| compound | space group | case | functional | remark | result | measured |
|---|---|---|---|---|---|---|
| Hf2VPd2 | I4/mmm, #139 | - | PBEsol | - | density of states N(E) averaged over approximately E_F ± 0.4 eV 0.808 states/eV per atom; spin polarization near the Fermi level -6.86 %; highest Gamma-point phonon wavenumber of the calculated cell 236.2 cm⁻¹; maximum spin magnetic moment on a single atom 1.916 μB | - |
| ordered Cd0.5Hg0.5S | Cm, #8 | - | HSE06 | - | calculated band gap E_g 1.18 eV | - |
| TlCu2NbS4 | Ama2, #40 | - | SevenNet-0 (machine-learned potential) | - | ΔH_f -0.63 eV per atom | - |
| Pt2NiCuAl2 | R3m, #160 | - | PET-OMat-S (machine-learned potential) | - | VRH shear modulus G 10.32 GPa; Young's modulus (Voigt–Reuss–Hill average) 30.18 GPa; elastic constant C11 143.0 GPa; elastic constant C12 126.0 GPa; elastic constant C13 124.1 GPa; elastic constant C33 171.0 GPa | - |
| Y4Ti4SiGe3 | I4mm, #107 | - | PBEsol | - | density of states N(E) averaged over approximately E_F ± 0.4 eV 1.069 states/eV per atom; VRH shear modulus G 49.69 GPa; Young's modulus (Voigt–Reuss–Hill average) 126.9 GPa; highest Gamma-point phonon wavenumber of the calculated cell 300.1 cm⁻¹; mixing enthalpy with respect to P4/nmm YTiGe and P4/nmm YTiSi -0.189 meV/atom; Poisson's ratio (Hill) 0.277 | - |
| VMo | P4/mmm, #123 | SL with (m, n) = (3, 3) | PET-OMAD-S (machine-learned potential) | - | atomic volume 14.1 Å3/atom | - |
| monoclinic Cu2SiS3 | Cc, #9 | +3% biaxial strain in (001), no Poisson relaxation | r2SCAN | - | average nearest-neighbor distance 2.208 Å; shortest Si nearest-neighbour distance 2.122 Å; distance from silicon to the furthest atom in its first coordination sphere 2.264 Å | - |
| HfTa2W3C6 | P4mm | - | r2SCAN | - | density of states N(E) averaged over approximately E_F ± 0.4 eV 0.378 states/eV per atom | - |
| Sc2InAlN4 | P2/m, #10 | uniaxial [100] strain of +1.2% | DD-RSH-CAM | - | calculated band gap E_g 2.85 eV | - |
| GaAl3SbAs3 | Pmm2, #25 | - | PET-MAD-S 1.6 (machine-learned potential) | - | compression modulus 62 GPa | - |
| GaAl3N4 | C2/m | -0.5% biaxial strain in the (001) plane | PET-MAD-S 1.6 (machine-learned potential) | - | strain energy per atom 0.666 meV/atom; mean in-plane stress (negative in compression) -2.572 GPa | - |
| CO2 | R-3c, #167 | P = 3 GPa | r2SCAN+D3(BJ) | doubtful | relative change in volume ΔV/V_0 -15.96 % | - |
| ordered W0.5Mo0.5S2 | P-6m2, #187 | - | rev-vdW-DF2 | without LO-TO splitting | highest optical phonon frequency at Γ 460 cm⁻¹ | - |
| MgZr3N | Pmmm, #47 | under biaxial strain of -1.2% in the (100) plane | HISS | - | density of states N(E) averaged over approximately E_F ± 0.2 eV 0.325 states/eV per atom; strain energy per atom 4.535 meV/atom; mean in-plane stress (negative in compression) -3.272 GPa | - |
| LaBiAl2O6 | Imm2 | +3% uniaxial strain along [100], other dimensions held | HSE06 | - | lowest optical-branch frequency at the BZ center (negative for an imaginary mode) 34.30 cm⁻¹ | - |
| Pt2Pd3 | I4/mmm | +1.5% biaxial strain in the (110) plane | SevenNet-l3i5 (machine-learned potential) | without LO-TO splitting | highest optical phonon frequency at Γ 165 cm⁻¹ | - |
| Fe8Co3Ni | C2/m, #12 | - | r2SCAN | - | atomic volume 11.5 Å3/atom | - |
| CdLa3O | Pm-3m | +2% uniaxial strain along [110] | AM05 | - | lowest optical-branch frequency at the BZ center (negative for an imaginary mode) 68.04 cm⁻¹ | - |
| Rb2PdAgF6 | Fm-3m, #225 | - | LDA | doubtful: a missing or small moment may come from starting with too little spin, or none | density of states N(E) averaged over approximately E_F ± 0.2 eV 0.369 states/eV per atom | - |
| stannite Cu2CdSnSe4 | - | uniaxial [001] strain of +1.5% | r2SCAN | - | a 5.818 Å; unit-cell parameter c 11.64 Å; mass per unit volume 5.681 g/cc; average nearest-neighbor distance 2.474 Å; shortest Cd nearest-neighbour distance 2.661 Å; distance from cadmium to the furthest atom in its first coordination sphere 2.661 Å | unstrained Cu2CdSnSe4 (tetragonal, I-42m): a = 5.834 Å, density 5.75 g/cm³ (experimental) |
| LiMgCuSn | F-43m, #216 | using the LiMgPtSn cell parameters | r2SCAN | - | average nearest-neighbor distance 2.788 Å; mean Cu-site bond distance (CN = 8) 2.788 Å | - |
| CdZn2STe2 | I-4m2, #119 | - | AM05 | - | m_e* 0.08 m_e | - |
| ScTlGeBr6 | P312, #149 | - | r2SCAN | - | mass per unit volume 4.276 g/cc; average nearest-neighbor distance 2.749 Å; a 7.085 Å; unit-cell parameter c 7.160 Å; mean Br-site bond distance (CN = 2) 2.729 Å | - |
| Sc2YN3 | Immm, #71 | - | r2SCAN | - | compression modulus 194 GPa | - |